Formula; Space group; Functional; Remark; Result
Ra₂SrUO₆; I4/m, no. 87; DFT (r2SCAN); -; volume per atom 18.0 A^3/atom
Mg₂CrF₆; P2/m, no. 10; r2SCAN+U; -; "D_calc 3.03 g/cm³; energy above the convex hull of competing phases 80 meV per atom"
CsV₃Bi₄Se; P6/mmm, no. 191; DFT (r2SCAN); -; total DOS at the Fermi energy 0.36 per eV per atom
Rb2W2NCl5; P4/mmm; r2SCAN+U+rVV10; -; "maximum magnetic moment on an individual atom 0.85 μ_B; saturation magnetic polarisation Js 0.00 T"
CoNi5Ir; P1; DFT (r2SCAN); -; volume per atom 11.2 A^3/atom
MoO₃·H₂O; Cm, no. 8; r2SCAN+U+rVV10; -; volume per atom 10.7 A^3/atom
CaBr₂; I4₁/amd, no. 141; r2SCAN+rVV10; -; net magnetization 0.00 Bohr magnetons per atom
KMoCl₄; P-1, no. 2; r2SCAN+rVV10; -; "maximum magnetic moment on an individual atom 1.76 μ_B; saturation magnetic polarisation Js 0.00 T; magnetic energy difference ΔE = E_other − EFM (lowest-energy other order) -224 meV per magnetic atom"
GeH2Cl2; Cmc21; r2SCAN+D4; -; formation energy from the elements -0.55 eV/atom
Cs₃Au₂Cl; Cmcm, no. 63; hybrid DFT (HSE06); -; theoretical energy band gap 1.79 eV
Ba₂CoTi₂O₇; P-42₁m, no. 113; r2SCAN+U; the magnetic order is undecided; net magnetization 0.00 Bohr magnetons per atom
CsIO₄; P4/nbm, no. 125; hybrid DFT (HSE06); -; theoretical minimum direct band gap 4.45 eV